RuWO5 (space group Amm2), (110) surface, 5.4 Å film by HSE06 hybrid DFT => E_vac − E_CBM 6.06 eV
orthorhombic Nb6Mo5Al (001) (space group Immm), 13.6 Å film by GGA-PBEsol => electronic DOS in a window of about ±0.2 eV centered on the Fermi energy 0.861 states/eV per atom
triclinic Sr3Pd4Sn7 (space group P-1), point defect Ag_Pd (5-fold site), 1 in 8 by GGA-PBEsol => substitution energy E_sub 1.00 eV
TiRh5Ga4 (space group P4/mmm) by r²SCAN+D3(BJ)-ATM => electronic DOS in a window of about ±0.2 eV centered on the Fermi energy 0.382 states/eV per atom
hexagonal cesium bromide (CsBr) (space group P63/mmc), (11-20) surface, 12.4 Å film by r2SCAN meta-GGA => specific surface energy 0.18 J m-2
tetragonal AuGa5Te8 (space group P-42m) by optB88-vdW => computed gap between the highest occupied and lowest unoccupied levels 0.194 eV
orthorhombic Mg4La2PtAg (space group Amm2) by r2SCAN meta-GGA => unit-cell edge length a 8.306 Å, b lattice parameter 4.461 Å, lattice parameter c 10.52 Å, theoretical density 5.777 g/cc, mean nearest-neighbour (NN) spacing 2.857 Å, minimum nearest-neighbour distance 2.785 Å
hexagonal Y5Si3 (space group P63/mcm), point defect Pd_Y (15-fold site), 1 in 20 by r2SCAN meta-GGA => electronic DOS in a window of about ±0.4 eV centered on the Fermi energy 0.577 states/eV per atom